Calculated properties

- AuScO$_{2}$ (R-3m): r2SCAN Fröhlich α (electrons) 1.05, polaron binding energy E$_{pol}$ (electron) 66 meV, polaron mass for electrons 0.83 m0, hole Fröhlich parameter α$_{h}$ 1.00, hole-polaron binding energy E$_{b}$ 65 meV, average ħω_LO 64 meV